Simulation summary

r2SCAN molecular dynamics gives a recoil event initiated on the sulfur sublattice of WS$_{2}$ (2H polytype, bonded to 3 W, 150-atom supercell at 0 K, r2SCAN+rVV10 lattice, recoil along [0.7 0.3 -1 0.48], 31° off a bond direction, passing 0.8 Å from the S atom 4.4 Å ahead) (remark: not checked against measurements) a TDE for any surviving defect of 53.8 eV and a displacement threshold T$_{d}$ for generating any Frenkel pair of 53.8 eV. r2SCAN molecular dynamics gives a recoiling O atom in InGaZnO4 (layered, Ga/Zn-ordered structure, axes b < a < c, bonded to 3 In and 1 Zn, 182-atom cell at 0 K, kicked along [0.04 1 0.49], 31° from pointing at a bonded neighbour, on a line that passes 1.1 Å from the O atom 2.6 Å ahead) (remark: this method missed its lab check in oxides; may be off, as a trajectory didn't conserve energy well) a TDE for any surviving defect of 19.7 eV and a displacement threshold T$_{d}$ for generating any Frenkel pair of 19.7 eV. r2SCAN molecular dynamics gives a recoiling Ga atom in InGaAs2 (CuAu-ordered zinc blende structure, bonded to 4 As, 144-atom cell at 0 K, kicked along [-0.75 1 0.93], 65° from pointing at a bonded neighbour, on a line that passes 2.0 Å from the In atom 3.6 Å ahead) (remark: not checked against measurements) a TDE for any surviving defect of 7.93 eV and a displacement threshold T$_{d}$ for generating any Frenkel pair of 7.93 eV. r2SCAN molecular dynamics predicts that a recoil event initiated on the phosphorus sublattice of cubic InP [F-43m] (primary knock-on atom with 4 bonds to indium, 0 K simulation cell of 144 atoms, launched roughly 3° off [-1-1-1] and 3° from head-on toward a bonded neighbor, launch line passing 0.1 Å from the indium atom 2.5 Å ahead) (remark: not checked against measurements; may be off, as a trajectory didn't conserve energy well) has a TDE for any surviving defect of 16.4 eV and a displacement threshold T$_{d}$ for generating any Frenkel pair of 16.4 eV.